DFT-r2SCAN run on C40 VSi2(0001) / 4 atomic planes of hcp Ru(0001) / C40 VSi2(0001) junction, listed from the bottom up, matched at 1:3:1 surface cells, strained by up to 2.2%, close-packed rows parallel (remark: an idealized interface) finished: net Bader charge per area of the lower VSi2 = 3.7 e/nm², net Bader charge per area of the Ru = -8.9 e/nm², net Bader charge per area of the upper VSi2 = 5.2 e/nm²